Crystal; Symmetry; System; Theory; Result
BaPt2O4; P-1; -; DFT (r2SCAN); "mass per unit volume 9.75 g/cm3; E_coh per atom 4.96 eV atom⁻¹; DOS at the Fermi level 0.318 per eV per atom"
Sc4O4(OH)3F; Pm; -; DFT (r2SCAN); "mass per unit volume 3.27 g/cm3; energy relative to the most stable decomposition products 22 meV atom⁻¹; E_coh per atom 5.97 eV atom⁻¹"
KBr3; C2/c; -; r2SCAN+rVV10; "mass per unit volume 3.34 g/cm3; energy relative to the most stable decomposition products 29 meV atom⁻¹; E_coh per atom 2.35 eV atom⁻¹"
Rb2PtSe2; Immm; -; r2SCAN+rVV10; "mass per unit volume 5.19 g/cm3; E_coh per atom 3.51 eV atom⁻¹"
Na3Pd4P; P4/mmm; -; DFT (r2SCAN); "mass per unit volume 4.74 g/cm3; E_coh per atom 3.09 eV atom⁻¹; DOS at the Fermi level 0.239 per eV per atom"
BaSrPt; Pnma; NM calculation; DFT (r2SCAN); "mass per unit volume 6.11 g/cm3; E_coh per atom 3.86 eV atom⁻¹; DOS at the Fermi level 0.528 per eV per atom"
Zr3Nb2BeSi3; P63/mcm; -; DFT (r2SCAN); "mass per unit volume 6.13 g/cm3; energy relative to the most stable decomposition products 74 meV atom⁻¹; E_coh per atom 6.03 eV atom⁻¹; DOS at the Fermi level 0.43 per eV per atom"
Tl9Te7; C2/m; -; DFT (r2SCAN); "mass per unit volume 8.39 g/cm3; energy relative to the most stable decomposition products 23 meV atom⁻¹; E_coh per atom 2.46 eV atom⁻¹; DOS at the Fermi level 0.27 per eV per atom"